{"formula": "bare W(110)", "case": "F atom (bonded to C; one of 3 alike) of intact adsorbed hexafluorobutadiene, coverage 0.88 per nm²", "xc": "RPBE ΔSCF on r2SCAN+rVV10 geometries", "remark": "its lab check passed, but had no case like this; at best metastable, as a reacted form is lower", "F 1s core-level binding energy (CLBE, Fermi-level reference, aligned to one measured peak) [eV]": 685.87}
{"formula": "rock-salt MgO", "case": "N–B complex (NO–BMg), charge -1, spin 1/2, about Cs symmetry, nucleus: O with 1 B at 1.50 Å and 5 Mg at 2.10 to 2.35 Å, 1.5 Å from the atom with the most spin", "xc": "HSE06", "remark": "this charge is never the stable one", "oxygen-17 hyperfine interaction tensor eigenvalue closest to zero [MHz]": -86.4, "¹⁷O principal hyperfine coupling constant (middle by magnitude) [MHz]": -88.4, "largest-magnitude principal value of the ¹⁷O hyperfine tensor [MHz]": -111, "core spin-polarisation contribution to A_iso(¹⁷O) [MHz]": 3.73}
{"formula": "one Sr atom on free-standing monolayer 1H-MoS2 with Re in place of one Mo", "xc": "HSE06+rVV10 on r2SCAN+rVV10 geometries", "remark": "not checked against measurements", "energy barrier for passing through the monolayer from the landing site [eV]": 7.32}
{"formula": "CH2OH adsorbed on Rh(111) precovered with 2.5 Me-amd per nm²", "case": "1.57 nm² cell, Me-amd: N,N'-dimethylacetamidinate", "xc": "rev-vdW-DF2", "remark": "this method missed its lab check on clean surfaces", "formation energy relative to CH4(g), H2O(g) and H2(g) [eV]": 0.92}
{"formula": "adsorbate-free Cu(111)", "case": "C atom (in C10H10La; bonded to H, 2 C and La; one of 10 alike) of reacted LaCp3 (split into C10H10La (on Cu) and C5H5 (on Cu)), adsorbed at a surface density of 1.14 × 10¹⁴ per cm²", "xc": "r2SCAN on r2SCAN+rVV10 geometries", "remark": "other products may be lower; a charge-transfer final state, so the main line may lie higher", "final-state partial charge on C from Bader analysis, including the charge of the core hole [e]": -1.29, "increase in the adsorbate's Bader electron population with the core hole (an overestimate of the charge transfer)": 0.68}
{"formula": "amorphous Ga-Zn-O with Ga:Zn = 5:1", "case": "O atom (neighbours Ga at 1.90 Å (which has 4 O), Ga at 1.94 Å (4 O), Zn at 2.00 Å (4 O), Zn at 2.22 Å (4 O); 2.38 Å from the defect) at an O vacancy with one H 2.4 Å away (charge -1; as H on metal; the missing O was bonded to 3 Ga; the metals nearest to the vacant site are Ga at 1.5 Å, Ga at 1.7 Å, Ga at 2.1 Å, Ga at 3.1 Å and Zn at 3.4 Å)", "xc": "r²SCAN", "remark": "not checked against measurements; a learned potential made the glass; metals trap two of the electrons; without the cell's charged background, about 0.2 eV higher per unit of positive charge; with the core hole its sign may differ", "initial-state oxygen 1s core-electron binding energy minus its mean value in the film without defects [eV]": -0.27, "O 1s binding energy shift in the initial-state approximation, relative to the same atom without the defect [eV]": -0.47}
{"formula": "adsorbate-free Ta(110)", "case": "N atom (in NH; bonded to H, and to 4 Ta of the surface) of the adsorbed product of the step NH2* → NH* + H* (earlier: NH2 is adsorbed alone), adsorbed at a surface density of 0.81 × 10¹⁴ per cm²", "xc": "r2SCAN+rVV10", "remark": "the product may have lower forms", "d(N–H) [Å]": 1.02, "shortest N–Ta bond length to the surface [Å]": 2.07, "distance from N to the farthest surface Ta atom bonded to it [Å]": 2.64, "vertical distance above the highest heavy atom of the adsorbate-free surface [Å]": 1.2}
{"formula": "alpha-Al2O3", "case": "Zn–Y complex (ZnAl–YAl), charge +2, spin 3/2, about C1 symmetry, nucleus: O with 3 Al at 1.87 to 2.01 Å, 4.75 Å from the atom with the most spin", "xc": "PBEsol on HSE06 geometries", "remark": "the ground state is unsure", "¹⁷O hyperfine coupling (Axx + Ayy + Azz)/3 [MHz]": -7.07, "electron–nuclear dipolar coupling constant T for ¹⁷O (A∥ = A_iso + 2T) [MHz]": -24.7, "e²qQ/h for ¹⁷O [MHz]": -7.09, "spin density integrated over the atom's Voronoi cell [electrons]": 0.469}
{"formula": "O-site Cl in amorphous Ga-Zn mixed oxide ([Ga]:[Zn] = 1:5)", "xc": "DD-PBE0", "remark": "a learned potential made the glass; not checked against measurements", "SD over sites of the energy of incorporation from ½Cl2 into an existing oxygen vacancy (charge +2 before, +1 after, Fermi level at the conduction band edge) [eV]": 0.72}
{"formula": "amorphous In-Ga-Zn-O (In:Ga:Zn = 10:1:1)", "case": "O atom (neighbours Zn at 2.05 Å (which has 4 O), In at 2.21 Å (5 O), In at 2.22 Å (5 O), In at 2.27 Å (5 O); 1.64 Å from the defect) at an O vacancy (charge +2; the missing O was bonded to 2 In and 1 Zn; nearest metals Zn at 1.9 Å, In at 2.2 Å, In at 2.3 Å, In at 3.2 Å and In at 3.5 Å), spectral broadening 1 eV, measured ZnO peak used as the energy calibration standard", "xc": "r2SCAN with a full core hole", "remark": "such values missed their lab check; a learned potential made the glass", "photon energy at which the O K-edge absorption cross section first reaches 0.25 Mb [eV]": 531.33, "E_centroid (O K-edge XAS, 528–548 eV) [eV]": 538.19, "O K-edge NEXAFS peak position (1st of 2) [eV]": 532.9, "O K-edge NEXAFS peak energy (2nd peak out of 2) [eV]": 538.5}
{"formula": "single Rh impurity atom in densified SiO2 glass", "case": "most stable site in each amorphous cell, cell-averaged", "xc": "r2SCAN+rVV10 on r2SCAN geometries", "remark": "not checked against measurements; the glass is a bond-switching model", "(+2/+1) double donor level above the valence band [eV]": 1.12, "(+1/0) donor level above the valence band [eV]": 3.52, "(0/-1) acceptor level above the valence band [eV]": 4.55}
{"formula": "adsorbate-free Ru(0001)", "case": "C atom (bonded to O and 2 C, and to Ru of the surface; one of 2 alike) of intact adsorbed acetylacetone (enol), adsorbed at a surface density of 0.99 × 10¹⁴ per cm²", "xc": "PBEsol ΔSCF on r2SCAN+rVV10 geometries", "remark": "not checked against measurements", "core-level C 1s binding-energy shift (relative to C bonded to O and 2 C in gaseous Hacac, C-O 1.25 Å, C-C 1.43 to 1.50 Å, after adding the adsorbate-free surface's work function) [eV]": -1.57}
{"formula": "amorphous SiOCN with 11% H (modelled as Si40O40N18C10H14)", "case": "reaction Si-O + CH3OH → Si-OCH3 + H-O of one molecule with one Si-O bond, at one 1.6 Å bond picked as typical, with the attacked Si bonded to 3 O and 1 C, and the leaving O to 2 Si at an angle of 120° to the bond", "xc": "r2SCAN+rVV10", "remark": "not checked against measurements; the glass is a bond-switching model", "energy of the pre-reaction complex relative to the gas-phase molecule and the bare glass [eV]": -0.81}
{"formula": "reaction HfH(cyclo[CCHCHCHCH])(Cp)* → HfH(Cp)* + cyclo[CCHCHCHCH]* on Hf/N-terminated HfN(100)", "xc": "RPBE//rev-vdW-DF2", "remark": "the saddle has no imaginary mode on a rigid slab", "reaction barrier measured from the adsorbed reactant [eV]": 1.78}
{"formula": "baddeleyite-type HfO2", "case": "O–Nb complex (O_i–Nb_Hf), q = -2, S = 1/2, approximately C1 symmetry", "xc": "DD-PBE0 on HSE06 geometries", "total spin population on the Hf atoms [electrons]": 0.03, "total spin population on the Nb atoms [electrons]": 0.78, "total spin population on the O atoms [electrons]": 0.19}
{"formula": "amorphous In-Ga-Zn-O (In:Ga:Zn = 2:1:3)", "case": "O atom (bonded to 1 In, 1 Ga and 2 Zn; 2.80 Å from the defect) at an O vacancy holding one H (charge -1; as H on metal; the missing O was bonded to 2 In, 1 Ga and 1 Zn; nearest metals In at 1.8 Å, In at 2.2 Å, Ga at 2.4 Å, Zn at 2.8 Å and Zn at 3.4 Å)", "xc": "HSE06 on r2SCAN geometries", "remark": "such values missed their lab check; a learned potential made the glass; it may ionize in a larger cell; metals trap two of the electrons, and in HSE06 such forms are almost never as stable as charge +1; includes a lasting rearrangement of the glass", "¹⁷O NMR quadrupolar coupling parameter C_Q [MHz]": 2.89}
{"formula": "diamond (C)", "case": "S–B complex (SC–BC), charge 0, spin 1/2, about Cs symmetry, nucleus: S with 3 C at 1.70 to 1.76 Å and 1 B at 1.72 Å, part of the defect and with the most spin", "xc": "r2SCAN on HSE06 geometries", "remark": "the isotropic part lacks core polarization", "³³S Fermi contact hyperfine coupling [MHz]": 76.5, "³³S axial hyperfine coupling constant b (where A∥ = a + 2b) [MHz]": 27.9}
{"formula": "AlN", "sg": "P63mc", "case": "ordered alloy with O on 1 of 8 N sites, wurtzite structure, neutral Al8N7O cell of symmetry Cm, in shear on (10-10) along [-12-10], other stresses relaxed", "xc": "r²SCAN", "remark": "the cell distorts with no load, and only one orientation of that was followed", "d(Al–N) of the most stretched bond at shear strain γ = 0% [Å]": 1.896, "d(Al–N) of the most stretched bond at shear strain γ = 1.4% [Å]": 1.909, "d(Al–N) of the most stretched bond at shear strain γ = 3.5% [Å]": 1.923, "d(Al–N) of the most stretched bond at shear strain γ = 7% [Å]": 1.943, "d(Al–N) of the most stretched bond at shear strain γ = 10.5% [Å]": 1.962, "d(Al–N) of the most stretched bond at shear strain γ = 14% [Å]": 1.980}
{"formula": "gaseous Cd(OH)2", "case": "name: dihydroxocadmium", "xc": "G0W0@ωB97X-D3(BJ)//ωB97X-D3(BJ)", "remark": "not checked against measurements", "vertical ionization energy from occupied level 8 (counted from the HOMO, degenerate levels as one) [eV]": 29.6}
{"formula": "the reaction SiHI3* → SiHI2* + I* on Si-terminated Mo5Si3(110)", "xc": "optB88-vdW//rev-vdW-DF2", "remark": "not checked against measurements", "reaction energy relative to isolated adsorbed species, without coadsorbate interactions [eV]": -2.29}
{"formula": "gaseous BMe(NMe2)2", "case": "name: bis(dimethylamino)(methyl)borane", "xc": "binary-encounter-Bethe (BEB) theory on G0W0 levels//ωB97X-D3(BJ)", "remark": "not checked against measurements", "Maxwell-averaged electron ionisation rate coefficient ⟨σv⟩ at Te = 2 eV [m³/s]": 6.8e-16, "Maxwell-averaged electron ionisation rate coefficient ⟨σv⟩ at Te = 3 eV [m³/s]": 4.8e-15, "Maxwell-averaged electron ionisation rate coefficient ⟨σv⟩ at Te = 5 eV [m³/s]": 3e-14, "Maxwell-averaged electron ionisation rate coefficient ⟨σv⟩ at Te = 10 eV [m³/s]": 1.5e-13}
{"formula": "C on O's site with added H near the interface of amorphous SiO2 on amorphous InGaZnO4", "case": "6.4 Å into the amorphous InGaZnO4 from interface 2", "xc": "HSE06", "remark": "one site in one model", "M_tot (spin) for charge state +5 [μ_B]": 0.00}
{"formula": "adsorbate-free Mo(110)", "case": "surface Mo atom (bonded to 10 Mo, and to 2 Cl of the adsorbate; 0.1 Å above the adsorbate-free surface's top heavy atom) beside reacted WCl6 (split into Cl2W (on Mo) and 4 × Cl (on Mo)), adsorbed at a surface density of 0.89 × 10¹⁴ per cm²", "xc": "RPBE ΔSCF on r2SCAN+rVV10 geometries", "remark": "its lab check passed, but had no case like this; other products may be lower", "Mo 3d5/2 core-level binding energy (CLBE, Fermi-level reference, aligned to one measured peak) [eV]": 227.83, "binding energy offset of the molybdenum 3d5/2 photoemission peak from the substrate's own peak [eV]": -0.06}
{"formula": "bare, distorted (100) surface of cubic TaN", "case": "C atom (bonded to 2 H, C and Ga, and to Ta of the surface) of intact adsorbed GaEt3, adsorbed at a surface density of 0.65 × 10¹⁴ per cm²", "xc": "r2SCAN on r2SCAN+rVV10 geometries", "remark": "the thin slab distorts; the surface is metastable, as it has a lower form", "ground-state partial charge on C from Bader analysis [e]": -0.44, "final-state partial charge on C from Bader analysis, including the charge of the core hole [e]": -1.18, "increase in the adsorbate's Bader electron population with the core hole (an overestimate of the charge transfer)": 0.38}